Calculated properties

1. ordered SnZnTe0.75Se1.25 (Cmm2): PET-OMat-S (machine-learned potential) (remark: doubtful: it includes the strain energy of another functional's geometry) ΔHf -0.4 eV per atom
2. PbTe2 (lead telluride) (Pa-3): PET-OMat-S (machine-learned potential) volume 39 Å3/atom
3. TlRbLi2TeSe (Pm): r2SCAN meta-GGA direction-averaged hole mass mh (harmonic mean) 0.616 m_e
4. intermetallic Pd3Cu2 (R-3m): DFT (PBEsol) frequency of the lowest Γ-point optical mode (negative values denote imaginary frequencies) 61.39 cm^-1
5. Zr2N2O (I4/mmm), +3% biaxial strain in the (100) plane: SCAN+rVV10 (remark: doubtful) direction-averaged hole mass mh (harmonic mean) 0.642 m_e
6. Ga4GeSb2Se (I-42m): DFT (PBEsol) arithmetic mean of the Voigt and Reuss shear moduli 30.57 GPa, Hill-averaged Young's modulus 76.97 GPa, elastic constant C11 81.42 GPa, elastic constant C12 39.92 GPa, elastic constant C13 38.55 GPa, elastic constant C33 82.36 GPa
7. intermetallic HfZn3AlGa2 (C2/c): PET-MAD-S 1.6 (machine-learned potential) ΔHf -0.2 eV per atom
8. intermetallic TaW7 (Immm): PET-MAD-S 1.6 (machine-learned potential) arithmetic mean of the Voigt and Reuss shear moduli 115.8 GPa, Hill-averaged Young's modulus 296.0 GPa, ν (Hill average) 0.278, aggregate compressional wave velocity VP 4.467 km/s, S-wave velocity of the polycrystalline material 2.479 km/s, elastic Debye temperature θD 325.1 K
9. Ga7AlTe3Se5 (P3m1), at 4 GPa: HSE06+D3 calculated direct gap Eg,dir 1.423 eV
10. MnNi3Te2Se2 (Cmm2): vdW-DF-cx electronic DOS in a window of about ±0.2 eV centered on the Fermi energy 0.575 states/eV per atom
11. C56H62Sn2 (P-1): SCAN+rVV10 (remark: doubtful: it includes the strain energy of another functional's geometry) ΔHf 0.0 eV per atom
12. intermetallic V3Ag2 (I4/mmm): r2SCAN meta-GGA elastic constant C33 154.9 GPa, elastic constant C44 56.11 GPa, ν (Hill average) 0.349, aggregate compressional wave velocity VP 5.024 km/s, S-wave velocity of the polycrystalline material 2.421 km/s, elastic Debye temperature θD 329.5 K